First-principles data

[r2SCAN ΔSCF on r2SCAN+rVV10 geometries] aminated m-HfO2(001) with 3.8 bridging NH2/nm² and 3.8 bridging OH/nm², surface Hf atom (bonded to 6 O, and to O of the adsorbate; 1.6 Å below the adsorbate-free surface's top heavy atom) beside reacted acetic acid (split into C2H3O2 (on Hf) and H (on N)), areal coverage of 0.95 per square nanometer (remark: its lab check passed, but had no case like this; the surface is metastable, as it has a lower form; other products may be lower; less sure for a transition metal in a compound): ΔEB(Hf 4f7/2) relative to the substrate line = 0.15 eV, Hf 4f7/2 CLS in the initial-state approximation, relative to the substrate peak = 0.03 eV, final-state relaxation term in BE(Hf 4f7/2) − BE(substrate Hf 4f7/2) = 0.12 eV
[HSE06 ΔSCF on r2SCAN+rVV10 geometries] surface of dried amorphous SiO2, with exposed Si atoms under strain and 1.4 free OH per square nanometre, Hf atom (bonded to 4 F, and to 3 O of the surface) of intact adsorbed HfF4, areal coverage of 0.69 per square nanometer (remark: not checked against measurements; one small patch, and a learned potential made the glass; the surface is metastable, as it has a lower form; partly dissociated, with a bond stretched by over 18%; at best metastable, as a reacted form is lower; less sure for a transition metal in a compound): Hf 4f7/2 chemical shift referenced to the hafnium atom bonded to 4 F in the free HfF4 molecule = -1.41 eV